Calculated properties

Task: estimate the r2SCAN result for Ag2InBS4 in I-4 (at 300 K).
Answer: 100 × F_cubic/F_harmonic at classical thermal displacements 19, percentage of the inverse lifetime of heat-carrying phonons due to four-phonon collisions 30 and Wigner coherence term as a percentage of total κ_L 20

Task: estimate the r2SCAN result for tetragonal W5Si3 (at 300 K).
Answer: 100 × F_cubic/F_harmonic at classical thermal displacements 11, percentage of the inverse lifetime of heat-carrying phonons due to four-phonon collisions 5 and Wigner coherence term as a percentage of total κ_L 3

Q: What does r2SCAN give for FeB-type TiSi (at 300 K)?
A: The 100 × F_cubic/F_harmonic at classical thermal displacements is 13, the percentage of the inverse lifetime of heat-carrying phonons due to four-phonon collisions is 2 and the Wigner coherence term as a percentage of total κ_L is 0.00.

Q: What does r2SCAN+rVV10 give for orthorhombic PrYbSe3 (praseodymium ytterbium selenide) in Cmcm (at 300 K)?
A: The 100 × F_cubic/F_harmonic at classical thermal displacements is 19, the percentage of the inverse lifetime of heat-carrying phonons due to four-phonon collisions is 13 and the Wigner coherence term as a percentage of total κ_L is 5.

Task: estimate the r2SCAN+rVV10 result for LaScSe3 in Pnma (at 300 K).
Answer: 100 × F_cubic/F_harmonic at classical thermal displacements 17, percentage of the inverse lifetime of heat-carrying phonons due to four-phonon collisions 9 and Wigner coherence term as a percentage of total κ_L 14

Task: estimate the r2SCAN+U result for Mg3Ni3MnO8 in R-3m (at 300 K).
Answer: 100 × F_cubic/F_harmonic at classical thermal displacements 15, percentage of the inverse lifetime of heat-carrying phonons due to four-phonon collisions 3 and Wigner coherence term as a percentage of total κ_L 4

Task: estimate the r2SCAN+U result for hexagonal Ba3CaFe2O9 (barium calcium iron oxide) in P63/mmc (at 600 K).
Answer: 100 × F_cubic/F_harmonic at classical thermal displacements 22, percentage of the inverse lifetime of heat-carrying phonons due to four-phonon collisions 16 and Wigner coherence term as a percentage of total κ_L 30

Q: What does r2SCAN give for CaZrV2O8 in I-4m2 (at 600 K)?
A: The 100 × F_cubic/F_harmonic at classical thermal displacements is 19, the percentage of the inverse lifetime of heat-carrying phonons due to four-phonon collisions is 18 and the Wigner coherence term as a percentage of total κ_L is 27.

Task: estimate the r2SCAN+U result for tetragonal ZnFe2F6 (zinc iron fluoride) in P42/mnm (at 300 K).
Answer: 100 × F_cubic/F_harmonic at classical thermal displacements 23, percentage of the inverse lifetime of heat-carrying phonons due to four-phonon collisions 12 and Wigner coherence term as a percentage of total κ_L 9

Task: estimate the r2SCAN result for monoclinic NaEr(SO4)2 in P21/m (at 300 K).
Answer: 100 × F_cubic/F_harmonic at classical thermal displacements 12, percentage of the inverse lifetime of heat-carrying phonons due to four-phonon collisions 20 and Wigner coherence term as a percentage of total κ_L 17

Q: What does r2SCAN give for Y3RhO6 in R-3 (at 300 K)?
A: The 100 × F_cubic/F_harmonic at classical thermal displacements is 15, the percentage of the inverse lifetime of heat-carrying phonons due to four-phonon collisions is 2 and the Wigner coherence term as a percentage of total κ_L is 4.

Task: estimate the r2SCAN+U result for sarcopside Fe3(PO4)2 in P21/c (at 600 K).
Answer: 100 × F_cubic/F_harmonic at classical thermal displacements 20, percentage of the inverse lifetime of heat-carrying phonons due to four-phonon collisions 15 and Wigner coherence term as a percentage of total κ_L 24

Q: What does r2SCAN give for monoclinic Gd5Ru2O12 (gadolinium ruthenium oxide) in C2/m (at 600 K)?
A: The 100 × F_cubic/F_harmonic at classical thermal displacements is 21, the percentage of the inverse lifetime of heat-carrying phonons due to four-phonon collisions is 6 and the Wigner coherence term as a percentage of total κ_L is 12.

Task: estimate the r2SCAN result for monoclinic SiP2O7 in P21/c (at 600 K).
Answer: 100 × F_cubic/F_harmonic at classical thermal displacements 16, percentage of the inverse lifetime of heat-carrying phonons due to four-phonon collisions 15 and Wigner coherence term as a percentage of total κ_L 32

Q: What does r2SCAN give for orthorhombic Ca3AlP3 (calcium aluminum phosphide) in Pnma (at 600 K)?
A: The 100 × F_cubic/F_harmonic at classical thermal displacements is 26, the percentage of the inverse lifetime of heat-carrying phonons due to four-phonon collisions is 11 and the Wigner coherence term as a percentage of total κ_L is 22.

Q: What does r2SCAN give for kusachiite (Bi2CuO4) (at 300 K)?
A: The 100 × F_cubic/F_harmonic at classical thermal displacements is 17, the percentage of the inverse lifetime of heat-carrying phonons due to four-phonon collisions is 7 and the Wigner coherence term as a percentage of total κ_L is 7.

Q: What does r2SCAN give for tetragonal ordered Mg0.9375Zn0.0625O in P4/mmm (at 300 K)?
A: The 100 × F_cubic/F_harmonic at classical thermal displacements is 12 and the percentage of the inverse lifetime of heat-carrying phonons due to four-phonon collisions is 6.

Q: What does r2SCAN+rVV10 give for α-SnS in Pnma (at 300 K)?
A: The 100 × F_cubic/F_harmonic at classical thermal displacements is 22, the percentage of the inverse lifetime of heat-carrying phonons due to four-phonon collisions is 12 and the Wigner coherence term as a percentage of total κ_L is 5.

Q: What does r2SCAN+rVV10 give for monoclinic La4SbTe2Se in P2/m (at 300 K)?
A: The 100 × F_cubic/F_harmonic at classical thermal displacements is 18, the percentage of the inverse lifetime of heat-carrying phonons due to four-phonon collisions is 13 and the Wigner coherence term as a percentage of total κ_L is 1.

Task: estimate the r2SCAN+rVV10 result for MgIn2SnAs4 in I-42m (at 600 K).
Answer: 100 × F_cubic/F_harmonic at classical thermal displacements 26, percentage of the inverse lifetime of heat-carrying phonons due to four-phonon collisions 23 and Wigner coherence term as a percentage of total κ_L 2

Q: What does r2SCAN give for rhombohedral ZnGeAsP in R3m (at 300 K)?
A: The 100 × F_cubic/F_harmonic at classical thermal displacements is 16, the percentage of the inverse lifetime of heat-carrying phonons due to four-phonon collisions is 11 and the Wigner coherence term as a percentage of total κ_L is 0.00.

Task: estimate the r2SCAN result for monoclinic Cu2ZnSiTe2Se2 in C2 (at 300 K).
Answer: 100 × F_cubic/F_harmonic at classical thermal displacements 21, percentage of the inverse lifetime of heat-carrying phonons due to four-phonon collisions 12 and Wigner coherence term as a percentage of total κ_L 1

Task: estimate the r2SCAN result for rhombohedral Ti2Ru3Sb2 (titanium ruthenium antimonide) in R3m (at 300 K).
Answer: 100 × F_cubic/F_harmonic at classical thermal displacements 13, percentage of the inverse lifetime of heat-carrying phonons due to four-phonon collisions 3 and Wigner coherence term as a percentage of total κ_L 1

Task: estimate the r2SCAN result for orthorhombic LaPS in Pnma (at 600 K).
Answer: 100 × F_cubic/F_harmonic at classical thermal displacements 24, percentage of the inverse lifetime of heat-carrying phonons due to four-phonon collisions 7 and Wigner coherence term as a percentage of total κ_L 8

Task: estimate the r2SCAN result for tetragonal Si3C in P-4m2 (at 300 K).
Answer: 100 × F_cubic/F_harmonic at classical thermal displacements 14, percentage of the inverse lifetime of heat-carrying phonons due to four-phonon collisions 4 and Wigner coherence term as a percentage of total κ_L 0.00

Task: estimate the r2SCAN result for orthorhombic ZnScCrS4 (zinc scandium chromium sulfide) in Imma (at 600 K).
Answer: 100 × F_cubic/F_harmonic at classical thermal displacements 25, percentage of the inverse lifetime of heat-carrying phonons due to four-phonon collisions 11 and Wigner coherence term as a percentage of total κ_L 6

Q: What does r2SCAN give for orthorhombic Dy2TiO5 (at 600 K)?
A: The 100 × F_cubic/F_harmonic at classical thermal displacements is 20, the percentage of the inverse lifetime of heat-carrying phonons due to four-phonon collisions is 6 and the Wigner coherence term as a percentage of total κ_L is 19.

Q: What does r2SCAN give for monoclinic Na3GaB4O9 in P21/m (at 300 K)?
A: The 100 × F_cubic/F_harmonic at classical thermal displacements is 13, the percentage of the inverse lifetime of heat-carrying phonons due to four-phonon collisions is 9 and the Wigner coherence term as a percentage of total κ_L is 12.

Task: estimate the r2SCAN+rVV10 result for Ba2GaSnP in P21/m (at 600 K).
Answer: 100 × F_cubic/F_harmonic at classical thermal displacements 30, percentage of the inverse lifetime of heat-carrying phonons due to four-phonon collisions 18 and Wigner coherence term as a percentage of total κ_L 9

Task: estimate the r2SCAN result for monoclinic Eu5Ru2O12 (europium ruthenium oxide) in C2/m (at 600 K).
Answer: 100 × F_cubic/F_harmonic at classical thermal displacements 23, percentage of the inverse lifetime of heat-carrying phonons due to four-phonon collisions 8 and Wigner coherence term as a percentage of total κ_L 11

Task: estimate the r2SCAN result for tetragonal TbSF in P4/nmm (at 300 K).
Answer: 100 × F_cubic/F_harmonic at classical thermal displacements 14, percentage of the inverse lifetime of heat-carrying phonons due to four-phonon collisions 5 and Wigner coherence term as a percentage of total κ_L 4

Task: estimate the r2SCAN result for SrLaAl3O7 in Cmm2 (at 300 K).
Answer: 100 × F_cubic/F_harmonic at classical thermal displacements 15, percentage of the inverse lifetime of heat-carrying phonons due to four-phonon collisions 11 and Wigner coherence term as a percentage of total κ_L 18